Computed values

## a shorted capacitor of wurtzite Al0.67Sc0.33N (0001) between Mo(110) electrodes, 8 cation planes thick, ordered alloy with zigzag chains of the rarer cation, bcc Mo strained to fit the film, single domain, with 1/3 F added for each outermost cation at its top interface, polarized toward the top interface
RPBE on r2SCAN+rVV10 geometries results
remark: not checked against measurements
shift of the top interface's electron barrier from the stoichiometric interface's: -0.05 eV

## a shorted capacitor of polar (Pca21) Hf0.5Zr0.5O2 (111) between Pt(111) electrodes, 6 cation planes thick, ordered alloy, fcc Pt strained to fit the film, abrupt single-domain model, polarization counted from cubic fluorite, with 1/2 O added and 1/2 H added for each outermost cation at its top interface, polarized toward the top interface
r2SCAN+rVV10 results
remark: not checked against measurements; an electrode reconstructed; an electrode reconstructed in the reference capacitor
shift of the top interface's electron barrier from the stoichiometric interface's: 0.36 eV

## a shorted capacitor of polar (Pca21) Hf0.5Zr0.5O2 (001) between W(110) electrodes, 8 cation planes thick, ordered alloy, bcc W strained to fit the film, single domain, polarization counted from cubic fluorite, with Ge in place of all the outermost cations at its top interface, polarized away from the top interface
RPBE on r2SCAN+rVV10 geometries results
remark: not checked against measurements; an interface reacted
shift of the top interface's electron barrier from the stoichiometric interface's: 1.08 eV

## MFM capacitor at V = 0 (film: Pca21 HfO2 (111), both electrodes: Ru (0001)), 6 cation planes thick, hcp Ru strained to fit the film, abrupt single-domain model, polarization counted from cubic fluorite, with 1/2 O added for each outermost cation at its top interface, polarized away from the top interface
r2SCAN+rVV10 results
remark: not checked against measurements
shift of the top interface's electron barrier from the stoichiometric interface's: 0.56 eV

## W(110)/wz-Al0.67Sc0.33N(0001)/W(110) heterostructure under short-circuit conditions, 8 cation planes thick, ordered alloy with zigzag chains of the rarer cation, bcc W strained to fit the film, abrupt single-domain model, with 2/3 N added for each outermost cation at its top interface, polarized toward the top interface
RPBE on r2SCAN+rVV10 geometries results
remark: not checked against measurements
shift of the top interface's electron barrier from the stoichiometric interface's: 0.47 eV

## short-circuited Pt/BaTiO3/Pt heterostructure (tetragonal P4mm film, all layers (001)-oriented), 17 cation planes (TiO2 termination), fcc Pt in-plane strained to match the film, abrupt single-domain, top-side terminal cations entirely replaced by Sn, P up with the top interface on its head side
RPBE on r2SCAN+rVV10 geometries results
remark: not checked against measurements; carriers spilled into the film in r2SCAN+rVV10, so barriers and fields reflect a pinned band edge, not the interface in the reference capacitor
shift of the top interface's electron barrier from the stoichiometric interface's: 1.68 eV

## MFM capacitor at V = 0 (film: Pca21 ZrO2 (111), both electrodes: Ru (0001)), 6 cation planes thick, hcp Ru strained to fit the film, abrupt single-domain model, polarization counted from cubic fluorite, with 1 O added for each outermost cation at its top interface, polarized away from the top interface
PBEsol on r2SCAN+rVV10 geometries results
remark: not checked against measurements
shift of the top interface's electron barrier from the stoichiometric interface's: 0.71 eV

## (001)-oriented polar orthorhombic Hf0.5Zr0.5O2 (space group Pca2_1) between short-circuited nitrogen-terminated TiN(111) electrodes, 8 cation planes thick, ordered alloy, rock-salt TiN strained to fit the film, abrupt single-domain model, polarization counted from cubic fluorite, with 1/2 O added and 1/2 H added for each outermost cation at its top interface, polarized toward the top interface
RPBE on r2SCAN+rVV10 geometries results
remark: not checked against measurements; an electrode reconstructed; an electrode reconstructed in the reference capacitor
shift of the top interface's electron barrier from the stoichiometric interface's: -1.75 eV

## MFM capacitor at V = 0 (film: Pca21 ZrO2 (001), both electrodes: W (110)), 8 cation planes thick, bcc W strained to fit the film, abrupt single-domain model, polarization counted from cubic fluorite, with 1/2 F added for each outermost cation at its top interface, polarized toward the top interface
LDA on r2SCAN+rVV10 geometries results
remark: not checked against measurements
shift of the top interface's electron barrier from the stoichiometric interface's: -0.15 eV

## wurtzite Al0.67Sc0.33N(0001) film sandwiched between Ti-terminated TiN(111) electrodes under short-circuit conditions, 8 cation planes thick, ordered alloy with zigzag chains of the rarer cation, rock-salt TiN strained to fit the film, single domain, with 1/3 O added for each outermost cation at its top interface, polarized toward the top interface
r2SCAN+rVV10 results
remark: not checked against measurements; the electrode is strained by up to 5.6%
shift of the top interface's electron barrier from the stoichiometric interface's: -0.20 eV

## MFM capacitor at V = 0 (film: Pca21 Hf0.5Zr0.5O2 (111), both electrodes: Ru (0001)), 6 cation planes thick, ordered alloy, hcp Ru strained to fit the film, single domain, polarization counted from cubic fluorite, with Ga in place of all the outermost cations and 1/2 O removed for each outermost cation at its top interface, polarized away from the top interface
PBEsol on r2SCAN+rVV10 geometries results
remark: not checked against measurements
shift of the top interface's electron barrier from the stoichiometric interface's: 0.36 eV

## a shorted capacitor of polar (Pca21) Hf0.5Zr0.5O2 (111) between Rh(111) electrodes, 6 cation planes thick, ordered alloy, fcc Rh strained to fit the film, abrupt single-domain model, polarization counted from cubic fluorite, with 1/2 N added for each outermost cation at its top interface, polarized away from the top interface
RPBE on r2SCAN+rVV10 geometries results
remark: not checked against measurements
shift of the top interface's electron barrier from the stoichiometric interface's: 0.55 eV

## RuAl(110)/FE-Hf0.5Zr0.5O2(001) (Pca2_1)/RuAl(110) junction at zero bias (short circuit), 8 cation planes thick, ordered alloy, CsCl-type RuAl strained to fit the film, abrupt single-domain model, polarization counted from cubic fluorite, with 1/2 O removed and 1/2 N added for each outermost cation at its top interface, polarized away from the top interface
TASK on r2SCAN+rVV10 geometries results
remark: not checked against measurements
shift of the top interface's electron barrier from the stoichiometric interface's: -0.01 eV

## wurtzite-phase Al0.67Sc0.33N (0001) layer between two grounded Ru (0001) contacts, 8 cation planes thick, ordered alloy with zigzag chains of the rarer cation, hcp Ru strained to fit the film, abrupt single-domain model, with 2/3 N added for each outermost cation at its top interface, polarized toward the top interface
TASK on r2SCAN+rVV10 geometries results
remark: not checked against measurements
shift of the top interface's electron barrier from the stoichiometric interface's: 0.41 eV

## a shorted capacitor of tetragonal (P4mm) PbTiO3 (001) between RuO2-ended SrRuO3(001) electrodes, 17 cation planes thick, ending in PbO, cubic perovskite SrRuO3 strained to fit the film, abrupt single-domain model, with La in place of all the outermost cations at its top interface, polarized away from the top interface, reached by spontaneous reversal from the opposite polarity
LDA on r2SCAN+rVV10 geometries results
remark: not checked against measurements; sensitive to spin; carriers spilled into the film in r2SCAN+rVV10, so barriers and fields reflect a pinned band edge, not the interface; a band edge is near the Fermi level in r2SCAN+rVV10, so carriers may spill into the film in the reference capacitor
shift of the top interface's electron barrier from the stoichiometric interface's (with the stoichiometric capacitor polarized the opposite way): 0.62 eV

## MFM capacitor at V = 0 (film: Pca21 Hf0.5Zr0.5O2 (001), both electrodes: Mo (110)), 8 cation monolayers, ordered alloy, bcc Mo adapted to the film's in-plane lattice, sharp single-domain model, polarization taken relative to cubic fluorite, top interface with all outermost cations substituted by V and 1/2 additional O per outermost cation, polarization pointing from the top interface toward the bottom
RPBE on r2SCAN+rVV10 geometries results
remark: not checked against measurements; sensitive to spin
shift of the top interface's electron barrier from the stoichiometric interface's: 0.58 eV

## a shorted capacitor of polar (Pca21) HfO2 (001) between Ti-ended TiN(111) electrodes, 8 cation planes thick, rock-salt TiN strained to fit the film, abrupt single-domain model, polarization counted from cubic fluorite, with 1/2 O removed for each outermost cation at its top interface, polarized toward the top interface
r2SCAN+rVV10 results
remark: not checked against measurements; electrons in the film probably pin an interface's barrier
shift of the top interface's electron barrier from the stoichiometric interface's: -0.92 eV

## (001)-oriented polar orthorhombic Hf0.5Zr0.5O2 (space group Pca2_1) between short-circuited oxygen-terminated RuO2(100) electrodes, 8 cation planes thick, ordered alloy, rutile RuO2 strained to fit the film, abrupt single-domain model, polarization counted from cubic fluorite, with 1 O removed for each outermost cation at its top interface, polarized away from the top interface
TASK on r2SCAN+rVV10 geometries results
remark: not checked against measurements; an electrode reconstructed; sensitive to spin; sensitive to spin in the reference capacitor; the reference film became distorted at an interface
shift of the top interface's electron barrier from the stoichiometric interface's: -1.70 eV